DFT results

formula  space group  case  theory  result
InAl2P3  Pmm2, #25  -2.4% isotropic strain within the (010) plane  MACE-MPA-0 (machine-learned potential)  E(ε) − E(0) 13.68 meV atom⁻¹; mean in-plane stress (negative in compression) -4.038 GPa
4H-Ge  -  shear strain of +2.25% between the [1-100] and [0001] directions  PBEsol  E(ε) − E(0) 1.346 meV atom⁻¹; shear stress component 0.852 GPa
CoCu  P-6m2, #187  +1.6% isotropic strain within the (10-10) plane  CHGNet 0.3.0 (machine-learned potential)  E(ε) − E(0) 2.792 meV atom⁻¹; mean in-plane stress (negative in compression) 2.873 GPa
Ba3Ti2SnO9  Cmm2  +2.4% uniaxial strain along [010], other dimensions held  RPBE  E(ε) − E(0) 6.397 meV atom⁻¹; σ_uniaxial (tensile > 0) 5.721 GPa